First-principles data

Within ωB97M-V/SMD//B3LYP-D4, the aqueous cleavage of the Si-O bond of Si(OSiH3)(OH)2-OSiH3 (a cluster model of SiO2) by F⁻ (3 further explicit waters, etchant at 1 mol/L, associative path) (remark: this method missed its lab check) is found to have a ΔG<sub>RC</sub> relative to isolated reactants (T = 25 °C) of 19.5 kJ mol⁻¹, a ΔG<sub>TS1</sub> relative to the sum of the isolated reactants (Si–F bond making, T = 25 °C) of 34.0 kJ mol⁻¹, a Gibbs free energy of the intermediate (adduct) relative to the separated reactants at 25 °C of 26.6 kJ mol⁻¹, a ΔG(isolated reactants → transition state 2) for cleavage of the Si–O bond at 25 °C of 66.3 kJ mol⁻¹ and a G(product complex) − G(separated reactants) at 25 °C of 35.8 kJ mol⁻¹.
Within ωB97M-V/C-PCM//B3LYP-D4, the aqueous cleavage of the Zn-O bond of Zn(OH)(H2O)2-OZn(OH)(H2O)2 (a cluster model of an oxide of In, Ga, Zn or Sn, such as IGZO or ITO) by water (helped by NH3) (explicit solvation by 3 extra waters, 1 molar etchant, hydrolytic mechanism) (remark: this method missed its lab check; includes the metal's uptake of water; the metal may hold too few waters; forms with a further bridge, which can be much lower, were left out) is found to have a ΔG<sub>RC</sub> relative to isolated reactants (T = 25 °C) of -22.9 kJ mol⁻¹, a G(TS) − ΣG(isolated reactants) for Zn–O bond cleavage at 25 °C of 14.8 kJ mol⁻¹ and a G(product complex) − G(separated reactants) at 25 °C of 0.3 kJ mol⁻¹.